DFT results

Ag2MgSiSe4 (I-4) by r²SCAN+rVV10 → formation energy from the elements -0.60 eV per atom
ScMg2Au3 (P-3m1) by r²SCAN → formation energy from the elements -0.72 eV per atom
Tm5Pt2 (C2/c, monoclinic) by r²SCAN+rVV10 → formation energy from the elements -0.92 eV per atom
Na2SrCl4 (Cmc21, orthorhombic) by r²SCAN → formation energy from the elements -2.40 eV per atom